DFT results

PBEsol gives trigonal InAl$_{2}$P$_{2}$As (space group #156) a harmonic mean of the directional hole effective masses of 0.222 m_e, a Hill-averaged shear modulus G$_{H}$ of 37.65 GPa, an E$_{VRH}$ of 96.62 GPa, a second-order elastic constant C$_{11}$ of 130.8 GPa and a second-order elastic constant C$_{12}$ of 48.30 GPa.
TPSS predicts that tetragonal HfZrMo$_{2}$N$_{4}$ (space group #123) has a V/N of 11.0 Å³ per atom.